Crystal; Case; Method; Remark; d_min(Si–Si) [Å]; d_max(Si–Si) [Å]; Substrate–adsorbate bond distance d(Si–O) [Å]
bare Si(100) p(2×2) surface with tilted dimers; "surface Si atom (bonded to 3 Si, and to O of the adsorbate; 0.3 Å below the adsorbate-free surface's top heavy atom) beside reacted MoOCl4 (split into Cl2MoO (on Si) and 2 × Cl (on Si)), areal coverage of 0.85 per square nanometer"; r²SCAN+rVV10; other products may be lower; 2.35; 2.58; 1.71